{"compound": "bare monoclinic ZrO2(-111)", "system": "Cl atom (in Cl3Si; bonded to Si, and to Zr of the surface; Cl-Si 2.26 Å, Cl-surface Zr 2.66 Å) of the adsorbed product of the step SiCl3* → SiCl2* + Cl* (earlier: Si2Cl6 dissociates at its bond to SiCl3; SiCl3 = trichlorosilyl), coverage 0.75 per nm²", "method": "PBEsol ΔSCF on r2SCAN+rVV10 geometries", "remark": "not checked against measurements; the product may have lower forms", "core-level Cl 2p3/2 binding-energy shift (relative to Cl bonded to Si in gaseous Si2Cl6) [eV]": -2.30}
{"compound": "the reaction Mo((CH3)3CN)2(N(CH3)2)2* → Mo((CH3)3CN)(N(CH3)2)2* + (CH3)3CN* on Si-terminated tetragonal MoSi2(112) precovered with 4.8 Cl per nm²", "system": "1.65 nm² cell", "method": "RPBE//rev-vdW-DF2", "remark": "the surface itself rearranges; the layer rearranges into a higher form than its reference, and a lower one may exist; the clean surface was searched harder than the layer; only an estimate, as no saddle converged; it binds differently on the clean surface; the clean surface's value is doubtful", "energy of the transition state less that on the clean surface, both relative to the gas [eV]": 4.12}
{"compound": "bare Mo(110)", "system": "band of the rock of CH3 bonded to Al and Mo (the lower in wavenumber of 2 such; one mode per cell) at the reacting site after the step AlHMe2 → AlMe2* + H*, 1.1 nm² cell", "method": "GGA-PBEsol", "remark": "not checked against measurements; the product may have lower forms", "infrared intensity (per cell, field normal to the surface) [km/mol]": 0.0}
{"compound": "the aqueous cleavage of the Si-O bond of SiF3-OSi(OH)3 (a cluster model of SiO2) by OH⁻", "system": "2 further explicit waters, etchant at 1 mol/L, associative path", "method": "B3LYP-D4/C-PCM", "remark": "this method missed its lab check", "Gibbs energy rise at 25 °C (between the two points that set ωB97M-V's barrier) [kJ/mol]": 79.2}
{"compound": "O diffusion along the Σ13 (431)[-111] symmetric tilt grain boundary in fcc Cu", "method": "r2SCAN meta-GGA", "remark": "this method missed its lab check", "migration barrier of the interstitial O (along [-111]) [eV]": 0.46, "migration barrier of the interstitial O (along [2-57]) [eV]": 0.87}
{"compound": "ordered Hf0.5Zr0.5O2", "space_group": "Pc, #7", "system": "gold replacing hafnium, net spin moment: 0 μB for charge +1, 1 μB for charge 0", "method": "HSE06 hybrid DFT", "remark": "from an extrapolated curve; such barriers missed their lab check, and real ones can be far lower", "classical capture barrier from the configuration-coordinate curves (electron capture at charge +1) [eV]": 1.65}
{"compound": "SiMe3Cl adsorbed on bare α-Al2O3(1-102)", "system": "coverage 0.82 per nm², reacted: split into SiC3H9 (on O) and Cl (on Al), 1 Si-Cl bond opened", "method": "rev-vdW-DF2//r2SCAN+rVV10", "remark": "not checked against measurements; other products may be lower", "reactive adsorption energy from the gas (negative if exothermic) [eV]": -1.38}
{"compound": "gaseous HfCp2(NH2)", "system": "name: amidobis(cyclopentadienyl)hafnium", "method": "binary-encounter-Bethe (BEB) theory on G0W0 levels//ωB97X-D3(BJ)", "remark": "not checked against measurements", "total electron-impact ionization cross section at 50 eV [Å²]": 32.4, "total electron-impact ionization cross section at 70 eV [Å²]": 33.6, "total electron-impact ionization cross section at 100 eV [Å²]": 32.2, "total electron-impact ionization cross section at 200 eV [Å²]": 25.0, "total electron-impact ionization cross section at 500 eV [Å²]": 14.5, "total electron-impact ionization cross section at 1000 eV [Å²]": 8.75}